Simulation summary

Within r²SCAN+rVV10, Ca3Mg2Au2Te2 (No. 166) is found to have a spectral width of the hyperbolic region of 0.15 eV, a C* of 13, a CIE 1976 lightness (L*) of 77, a CIELAB a* of -3, a CIELAB b* of 12 and a lowest plasma energy E_p over electric-field directions of 0.36 eV.
BaMgSn (No. 129) was studied in r2SCAN, where its spectral width of the hyperbolic region equals 0.00 eV, its C* equals 5, its CIE 1976 lightness (L*) equals 77, its CIELAB a* equals 0.00, its CIELAB b* equals 5 and its solar absorptivity of a planar surface equals 55 %.
Li2CaSi3 (No. 13) was studied in r2SCAN, where its spectral width of the hyperbolic region equals 0.00 eV, its C* equals 4, its CIE 1976 lightness (L*) equals 74, its CIELAB a* equals 1, its CIELAB b* equals -4 and its lowest plasma energy E_p over electric-field directions equals 1.85 eV.
Within r2SCAN, Pd3Ga2Al3Si (No. 44) is found to have a spectral width of the hyperbolic region of 0.00 eV, a C* of 37, a CIE 1976 lightness (L*) of 85, a CIELAB a* of 6, a CIELAB b* of 37 and a lowest plasma energy E_p over electric-field directions of 6.88 eV.
tsumoite (BiTe) was studied in r2SCAN, where its spectral width of the hyperbolic region equals 0.00 eV, its C* equals 2, its CIE 1976 lightness (L*) equals 90, its CIELAB a* equals -1, its CIELAB b* equals -1 and its solar absorptivity of a planar surface equals 31 %.
Within r2SCAN, HfTaB3 (No. 63) is found to have a spectral width of the hyperbolic region of 0.00 eV, a C* of 3, a CIE 1976 lightness (L*) of 77, a CIELAB a* of 0.00, a CIELAB b* of 2 and a lowest plasma energy E_p over electric-field directions of 3.94 eV.
Zr4GeP3 (No. 221) was studied in r2SCAN, where its spectral width of the hyperbolic region equals 0.00 eV, its C* equals 5, its CIE 1976 lightness (L*) equals 70, its CIELAB a* equals -4, its CIELAB b* equals -3 and its lowest plasma energy E_p over electric-field directions equals 5.47 eV.
Within r2SCAN, MgAgAl (No. 74) is found to have a spectral width of the hyperbolic region of 0.00 eV, a C* of 1, a CIE 1976 lightness (L*) of 88, a CIELAB a* of 1, a CIELAB b* of -1 and a lowest plasma energy E_p over electric-field directions of 5.34 eV.
MgHgIn (No. 62) was studied in r2SCAN, where its spectral width of the hyperbolic region equals 0.00 eV, its C* equals 1, its CIE 1976 lightness (L*) equals 92, its CIELAB a* equals 0.00, its CIELAB b* equals -1 and its lowest plasma energy E_p over electric-field directions equals 5.80 eV.
Within r²SCAN+rVV10, SrAs (No. 194) is found to have a spectral width of the hyperbolic region of 1.65 eV, a C* of 5, a CIE 1976 lightness (L*) of 69, a CIELAB a* of -2, a CIELAB b* of -5 and a lowest plasma energy E_p over electric-field directions of 0.71 eV.
YPdGa (No. 62) was studied in r2SCAN, where its spectral width of the hyperbolic region equals 0.00 eV, its C* equals 12, its CIE 1976 lightness (L*) equals 77, its CIELAB a* equals 5, its CIELAB b* equals 12 and its lowest plasma energy E_p over electric-field directions equals 3.07 eV.
Cu4Zn3Ga (Im-3m) was studied in r2SCAN, where its spectral width of the hyperbolic region equals 0.00 eV, its C* equals 4, its CIE 1976 lightness (L*) equals 79, its CIELAB a* equals -1, its CIELAB b* equals -4 and its lowest plasma energy E_p over electric-field directions equals 8.84 eV.
Mo2In7C (No. 164) was studied in r2SCAN, where its spectral width of the hyperbolic region equals 0.00 eV, its C* equals 2, its CIE 1976 lightness (L*) equals 92, its CIELAB a* equals 0.00, its CIELAB b* equals 2 and its lowest plasma energy E_p over electric-field directions equals 2.97 eV.
Within r2SCAN, CaAuSb (P63mc) is found to have a spectral width of the hyperbolic region of 0.00 eV, a C* of 5, a CIE 1976 lightness (L*) of 80, a CIELAB a* of -5, a CIELAB b* of 2 and a solar absorptivity of a planar surface of 52 %.
CaMgGa (No. 62) was studied in r2SCAN, where its spectral width of the hyperbolic region equals 0.00 eV, its C* equals 5, its CIE 1976 lightness (L*) equals 83, its CIELAB a* equals 2, its CIELAB b* equals 4 and its lowest plasma energy E_p over electric-field directions equals 3.11 eV.
Y2HS2 (No. 194) was studied in r²SCAN+rVV10, where its spectral width of the hyperbolic region equals 0.00 eV, its C* equals 16, its CIE 1976 lightness (L*) equals 53, its CIELAB a* equals 6, its CIELAB b* equals 15 and its lowest plasma energy E_p over electric-field directions equals 2.86 eV.
Lu3Pd2PtPb3 (No. 189) was studied in r2SCAN, where its spectral width of the hyperbolic region equals 0.01 eV, its C* equals 9, its CIE 1976 lightness (L*) equals 78, its CIELAB a* equals 7, its CIELAB b* equals 6 and its lowest plasma energy E_p over electric-field directions equals 1.98 eV.
LiMgCd (No. 156) was studied in r2SCAN, where its spectral width of the hyperbolic region equals 0.00 eV, its C* equals 8, its CIE 1976 lightness (L*) equals 85, its CIELAB a* equals -2, its CIELAB b* equals -8 and its lowest plasma energy E_p over electric-field directions equals 6.30 eV.
Mg2Hg2Al (No. 107) was studied in r2SCAN, where its spectral width of the hyperbolic region equals 0.00 eV, its C* equals 2, its CIE 1976 lightness (L*) equals 93, its CIELAB a* equals -2, its CIELAB b* equals -1 and its lowest plasma energy E_p over electric-field directions equals 7.57 eV.
Within r2SCAN, LuMg2B6 (No. 191) is found to have a spectral width of the hyperbolic region of 0.00 eV, a C* of 5, a CIE 1976 lightness (L*) of 73, a CIELAB a* of 0.00, a CIELAB b* of 5 and a lowest plasma energy E_p over electric-field directions of 3.74 eV.
KNa2Li2Bi4 (P4/mmm) was studied in r²SCAN+rVV10, where its spectral width of the hyperbolic region equals 2.02 eV, its C* equals 6, its CIE 1976 lightness (L*) equals 88, its CIELAB a* equals -3, its CIELAB b* equals 6 and its lowest plasma energy E_p over electric-field directions equals 0.21 eV.
Within r2SCAN, TaVP (Pnma) is found to have a spectral width of the hyperbolic region of 0.00 eV, a C* of 4, a CIE 1976 lightness (L*) of 79, a CIELAB a* of 2, a CIELAB b* of 3 and a lowest plasma energy E_p over electric-field directions of 4.02 eV.
Within r2SCAN, HfZrSe3 (No. 12) is found to have a spectral width of the hyperbolic region of 0.00 eV, a C* of 11, a CIE 1976 lightness (L*) of 55, a CIELAB a* of 11, a CIELAB b* of -3 and a lowest plasma energy E_p over electric-field directions of 3.24 eV.
Within r2SCAN, CaIn2Pb (No. 123) is found to have a spectral width of the hyperbolic region of 0.00 eV, a C* of 1, a CIE 1976 lightness (L*) of 91, a CIELAB a* of 1, a CIELAB b* of 0.00 and a lowest plasma energy E_p over electric-field directions of 7.64 eV.